crystal & symmetry & system & functional & remark & result \\
\hline
ordered Fe$_{2}$Sb$_{0.25}$As$_{0.5}$P$_{0.25}$ & Imm2 & - & r²SCAN & - & average DOS within approximately ±0.4 eV of the Fermi level 0.549 states/eV per atom; spin polarization near the Fermi level -32.19 %; maximum spin magnetic moment on a single atom 3.036 μ_B \\
LaRh$_{2}$In$_{3}$ & P6/mmm & - & r²SCAN+SOC & - & average DOS within approximately ±0.4 eV of the Fermi level 0.695 states/eV per atom \\
Y$_{4}$Rh$_{4}$PbSi$_{3}$ & I4mm & - & LDA & - & average DOS within approximately ±0.4 eV of the Fermi level 0.734 states/eV per atom \\
Pd$_{3}$Ni$_{3}$Cu$_{2}$AuIn$_{3}$ & P-1 & - & PBEsol & doubtful: the average over energy may be far from the value at the Fermi level itself, and can even change the other way & average DOS within approximately ±0.4 eV of the Fermi level 0.403 states/eV per atom \\
AuAgSn & Imm2 & - & r²SCAN+SOC & - & average DOS within approximately ±0.4 eV of the Fermi level 0.353 states/eV per atom \\
In2Ga3P3TeSe2 & Pmm2 & - & PBEsol & - & average DOS within approximately ±0.4 eV of the Fermi level 0.095 states/eV per atom; highest Γ-point phonon frequency of the simulation cell 368.0 cm-1; formation energy referenced to the Pmm2 phases of In$_{2}$Ga$_{3}$P$_{3}$Se$_{3}$ and In$_{2}$Ga$_{3}$P$_{3}$Te$_{3}$ -6.203 meV atom⁻¹ \\
ordered Sc$_{3}$ZnAl$_{1.5}$In$_{0.5}$ & I4mm & - & PBEsol & - & average DOS within approximately ±0.4 eV of the Fermi level 0.606 states/eV per atom; modulus of rigidity (Hill average) 45.91 GPa; VRH Young's modulus 116.0 GPa; highest Γ-point phonon frequency of the simulation cell 321.3 cm-1; formation energy referenced to the P4/mmm phases of Sc$_{3}$ZnAl$_{2}$ and Sc$_{3}$ZnIn$_{2}$ 7.225 meV atom⁻¹; ν (Hill average) 0.263 \\
TiCoGe & P-6m2 & - & HSEsol & - & average DOS within approximately ±0.4 eV of the Fermi level 0.405 states/eV per atom; spin polarization near the Fermi level 3.01 %; maximum spin magnetic moment on a single atom 1.201 μ_B \\
ordered Ba$_{0.25}$Ca$_{0.75}$ZnGe & C2/m & - & HISS & - & average DOS within approximately ±0.4 eV of the Fermi level 0.110 states/eV per atom; formation energy referenced to the P63/mmc phases of BaZnGe and CaZnGe 14.93 meV atom⁻¹ \\
TaMo$_{3}$Se$_{7}$Te & P3m1 & - & r²SCAN+D3(BJ) & - & average DOS within approximately ±0.4 eV of the Fermi level 0.224 states/eV per atom \\
ordered Sr$_{1.75}$Ca$_{0.25}$As & R3m & on the lattice of Sr7CaP4 & HISS & - & average DOS within approximately ±0.4 eV of the Fermi level 0.405 states/eV per atom \\
LaAuGa & Imm2 & - & r²SCAN+SOC & - & average DOS within approximately ±0.4 eV of the Fermi level 0.442 states/eV per atom \\
TiAl3 & P-1 & - & PBEsol & - & average DOS within approximately ±0.4 eV of the Fermi level 0.460 states/eV per atom; highest Γ-point phonon frequency of the simulation cell 368.6 cm-1 \\
Ca$_{2}$ScAg$_{3}$ & P4/mmm & - & r²SCAN+D3(BJ)-ATM & - & average DOS within approximately ±0.4 eV of the Fermi level 0.673 states/eV per atom \\
MoWC2 & P-1 & - & HSE06 & - & average DOS within approximately ±0.4 eV of the Fermi level 0.373 states/eV per atom; highest Γ-point phonon frequency of the simulation cell 678.6 cm-1; formation energy referenced to the Cmcm phases of WC and MoC -3.747 meV atom⁻¹ \\
CaPdRuSi$_{2}$ & F222 & - & r²SCAN & - & average DOS within approximately ±0.4 eV of the Fermi level 0.372 states/eV per atom; highest Γ-point phonon frequency of the simulation cell 403.8 cm-1 \\
TaSnSe$_{2}$ & P-6m2 & - & LDA & - & average DOS within approximately ±0.4 eV of the Fermi level 0.399 states/eV per atom \\
TaPd3 & Fmmm & - & LDA & - & average DOS within approximately ±0.4 eV of the Fermi level 0.403 states/eV per atom \\
TiSe & Pnma & - & AM05 & - & average DOS within approximately ±0.4 eV of the Fermi level 0.618 states/eV per atom \\
ordered AgBr$_{0.5}$I$_{1.5}$ & Pm & - & HSE06+D3(BJ) & doubtful: it relaxed to a cell whose proportions differ from the given one's by over 8% & average DOS within approximately ±0.4 eV of the Fermi level 0.396 states/eV per atom \\
ordered TiNb$_{0.5}$Ta$_{1.5}$N$_{3}$ & R3 & - & r²SCAN+SOC & - & average DOS within approximately ±0.4 eV of the Fermi level 0.390 states/eV per atom \\
Cd$_{4}$Te$_{3}$O & P-43m & - & PBEsol & - & average DOS within approximately ±0.4 eV of the Fermi level 0.334 states/eV per atom; modulus of rigidity (Hill average) 9.78 GPa; VRH Young's modulus 27.58 GPa; highest Γ-point phonon frequency of the simulation cell 329.1 cm-1; formation energy referenced to the F-43m phases of CdTe and CdO 112.1 meV atom⁻¹; ν (Hill average) 0.410 \\
Hf$_{8}$Rh$_{2}$AgAu & I4/mmm & - & LDA & - & average DOS within approximately ±0.4 eV of the Fermi level 0.597 states/eV per atom; formation energy referenced to the P4/mmm phases of Hf$_{4}$RhAu and Hf$_{4}$RhAg -1.653 meV atom⁻¹ \\
AcZn$_{2}$PAs$_{2}$N$_{2}$ & Fmm2 & - & AM05+SOC & - & average DOS within approximately ±0.4 eV of the Fermi level 0.142 states/eV per atom \\
OI$_{2}$ & I4$_{1}$/amd & - & LDA & doubtful & average DOS within approximately ±0.4 eV of the Fermi level 0.702 states/eV per atom \\
ordered Cr$_{2}$Al$_{0.5}$In$_{0.5}$B$_{2}$ & C2/m & - & LDA & - & average DOS within approximately ±0.4 eV of the Fermi level 0.637 states/eV per atom; formation energy referenced to the Cmmm phases of Cr$_{2}$AlB$_{2}$ and Cr$_{2}$InB$_{2}$ 33.49 meV atom⁻¹ \\
WMo$_{2}$O$_{8}$ & P-3m1 & +3% biaxial strain in the (0001) plane & HSE06 & - & average DOS within approximately ±0.4 eV of the Fermi level 0.242 states/eV per atom \\
Zr$_{5}$TaC$_{2}$N$_{4}$ & P-6m2 & - & LDA & - & average DOS within approximately ±0.4 eV of the Fermi level 0.258 states/eV per atom \\
MgScWO$_{4}$ & Imma & - & HSE06 & - & average DOS within approximately ±0.4 eV of the Fermi level 0.206 states/eV per atom \\
Sr2IrPtN2 & Pmmm & - & HSE06 & - & average DOS within approximately ±0.4 eV of the Fermi level 0.234 states/eV per atom \\
ordered Ca$_{5}$Mg$_{0.5}$Cd$_{0.5}$ & I4/mmm & - & LDA & - & average DOS within approximately ±0.4 eV of the Fermi level 1.096 states/eV per atom \\
ZrPb2 & P21/m & - & r²SCAN & - & average DOS within approximately ±0.4 eV of the Fermi level 0.383 states/eV per atom \\